r²SCAN+D3(BJ) predicts that a Te substitutional on Se (Te_Se) (4-fold site) in NaSe2 (I-42d) (1 out of 32) has a substitutional energy of 0.32 eV.

DFT-PBEsol predicts that neutral In on the Al site (In_Al) (site 1 of 3) in In3GaAl3P7 (Imm2) (28-atom supercell, referenced to the pure elements) has an energy of formation of 0.73 eV.

rev-vdW-DF2 predicts that ZrCrB(001) (P4/nmm) (film thickness 20.1 Å) has an E_vac − E_F of 3.82 eV.

HISS predicts that K2MnI5 (I4mm) has a calculated bandgap of 0.55 eV.